Computed values

compound	case	functional	remark	energetically favoured charge state [e]
excess Mg atom in non-crystalline ZrO2	Fermi level at the middle of the band gap	r2SCAN meta-GGA	not checked against measurements; a learned potential made the glass	2
Ti dissolved interstitially in a-SiCN:H with 21% H	Fermi level at the middle of the band gap	r²SCAN+rVV10 on r²SCAN geometries	not checked against measurements; the glass is a bond-switching model; no lower charge was tried; the guest binds to a flaw of the glass in some cells	0.00